First-principles data

optB86b-vdW gives tetragonal AuBi2La (P4/nmm, No. 129) a crystallographic density D_x of 11.33 g/cm³, an energy relative to the most stable decomposition products of 28 meV per atom and an electronic density of states at the Fermi level N(E_F) of 0.34 per eV per atom. r2SCAN meta-GGA gives rhombohedral AlB2O6Sc (R-3, No. 148) a crystallographic density D_x of 3.53 g/cm³, an energy relative to the most stable decomposition products of 2 meV per atom and a crystal binding energy relative to isolated atoms of 6.82 eV atom⁻¹. r2SCAN meta-GGA gives MoBO3 (R-3c) a crystallographic density D_x of 5.13 g/cm³, an energy relative to the most stable decomposition products of 56 meV per atom and a crystal binding energy relative to isolated atoms of 6.23 eV atom⁻¹. r2SCAN+rVV10 predicts that trigonal BiTeY (P3m1, No. 156) has a crystallographic density D_x of 6.95 g/cm³, an energy relative to the most stable decomposition products of 84 meV per atom, a crystal binding energy relative to isolated atoms of 4.25 eV atom⁻¹ and an electronic density of states at the Fermi level N(E_F) of 0.23 per eV per atom. r2SCAN+rVV10 predicts that orthorhombic Ba3BiIr (Cmcm, No. 63) has a crystallographic density D_x of 7.12 g/cm³, an energy relative to the most stable decomposition products of 123 meV per atom and a crystal binding energy relative to isolated atoms of 3.99 eV atom⁻¹. r2SCAN meta-GGA predicts that monoclinic N6Sc5Zr (C2/m, No. 12) has a crystallographic density D_x of 4.83 g/cm³, an energy relative to the most stable decomposition products of -8 meV per atom, a crystal binding energy relative to isolated atoms of 6.73 eV atom⁻¹ and an electronic density of states at the Fermi level N(E_F) of 0.13 per eV per atom. r2SCAN meta-GGA gives Li3Mg3Pd3Si2P (Imm2) a crystallographic density D_x of 4.86 g/cm³, an energy relative to the most stable decomposition products of 144 meV per atom, a crystal binding energy relative to isolated atoms of 3.45 eV atom⁻¹ and an electronic density of states at the Fermi level N(E_F) of 0.22 per eV per atom. r2SCAN+D4 gives orthorhombic HLa2O2P (Imm2, No. 44) a crystallographic density D_x of 5.42 g/cm³ and an energy relative to the most stable decomposition products of 23 meV per atom. r2SCAN+U gives Cu5TaO6 (P-1) a crystallographic density D_x of 6.84 g/cm³ and an energy relative to the most stable decomposition products of 52 meV per atom. r2SCAN meta-GGA predicts that orthorhombic GeOsY (Pnma, No. 62) has a crystallographic density D_x of 10.41 g/cm³, an energy relative to the most stable decomposition products of 82 meV per atom, a crystal binding energy relative to isolated atoms of 5.94 eV atom⁻¹ and an electronic density of states at the Fermi level N(E_F) of 0.84 per eV per atom. r2SCAN meta-GGA gives tetragonal Ag3GaIn8 (P422, No. 89) a crystallographic density D_x of 8.01 g/cm³, an energy relative to the most stable decomposition products of 33 meV per atom, a crystal binding energy relative to isolated atoms of 2.57 eV atom⁻¹ and an electronic density of states at the Fermi level N(E_F) of 0.38 per eV per atom. r2SCAN+rVV10 predicts that orthorhombic K3Mg2NaO8Si2 (Pca2_1, No. 29) has a crystallographic density D_x of 2.78 g/cm³, an energy relative to the most stable decomposition products of 17 meV per atom and a crystal binding energy relative to isolated atoms of 5.19 eV atom⁻¹. r2SCAN+rVV10 predicts that monoclinic N3Na has a crystallographic density D_x of 2.00 g/cm³, an energy relative to the most stable decomposition products of -17 meV per atom and a crystal binding energy relative to isolated atoms of 4.05 eV atom⁻¹. When N3Na (F5_1, trigonal, R-3m) is measured, the density is 1.846 g/cm³. r2SCAN meta-GGA predicts that Ca3La4Si4S5 (R-3m) has a crystallographic density D_x of 4.22 g/cm³, an energy relative to the most stable decomposition products of -20 meV per atom, a crystal binding energy relative to isolated atoms of 5.28 eV atom⁻¹ and an electronic density of states at the Fermi level N(E_F) of 0.22 per eV per atom. r2SCAN meta-GGA predicts that orthorhombic O8Pt2SnZn2 (Pnnm, No. 58) has a crystallographic density D_x of 8.68 g/cm³, an energy relative to the most stable decomposition products of 35 meV per atom and a crystal binding energy relative to isolated atoms of 4.30 eV atom⁻¹. r2SCAN meta-GGA predicts that monoclinic CaCuLiS4Si (Pc, No. 7) has a crystallographic density D_x of 2.73 g/cm³, an energy relative to the most stable decomposition products of 36 meV per atom and a crystal binding energy relative to isolated atoms of 4.25 eV atom⁻¹. r2SCAN meta-GGA predicts that rhombohedral GeMn3N8ReZn3 (R3m, No. 160) has a crystallographic density D_x of 6.37 g/cm³, an energy relative to the most stable decomposition products of 70 meV per atom, a crystal binding energy relative to isolated atoms of 4.28 eV atom⁻¹ and an electronic density of states at the Fermi level N(E_F) of 0.12 per eV per atom. r2SCAN meta-GGA gives Ca3WO6 (P21/c) a crystallographic density D_x of 5.18 g/cm³ and a crystal binding energy relative to isolated atoms of 6.19 eV atom⁻¹. r2SCAN meta-GGA gives Se2S (C2) a crystallographic density D_x of 3.68 g/cm³, an energy relative to the most stable decomposition products of 22 meV per atom and a crystal binding energy relative to isolated atoms of 2.65 eV atom⁻¹. r2SCAN meta-GGA predicts that tetragonal Ag2BeGeS4 (I-4, No. 82) has a crystallographic density D_x of 4.47 g/cm³, an energy relative to the most stable decomposition products of -2 meV per atom and a crystal binding energy relative to isolated atoms of 3.69 eV atom⁻¹. r2SCAN+rVV10 predicts that tetragonal B2LiSr (I4/mmm, No. 139) has a crystallographic density D_x of 2.78 g/cm³, an energy relative to the most stable decomposition products of 232 meV per atom, a crystal binding energy relative to isolated atoms of 4.12 eV atom⁻¹ and an electronic density of states at the Fermi level N(E_F) of 0.37 per eV per atom. r2SCAN meta-GGA predicts that tetragonal AgBi2Sm (P4/nmm, No. 129) has a crystallographic density D_x of 10.41 g/cm³, an energy relative to the most stable decomposition products of 14 meV per atom and an electronic density of states at the Fermi level N(E_F) of 0.36 per eV per atom. r2SCAN meta-GGA predicts that tetragonal GeMnP2 (I-42d, No. 122) has a crystallographic density D_x of 3.82 g/cm³, an energy relative to the most stable decomposition products of 52 meV per atom and a crystal binding energy relative to isolated atoms of 3.75 eV atom⁻¹. r2SCAN meta-GGA gives tetragonal C9MoNb8 (I4/mmm, No. 139) a crystallographic density D_x of 7.83 g/cm³, an energy relative to the most stable decomposition products of 40 meV per atom, a crystal binding energy relative to isolated atoms of 7.53 eV atom⁻¹ and an electronic density of states at the Fermi level N(E_F) of 0.32 per eV per atom.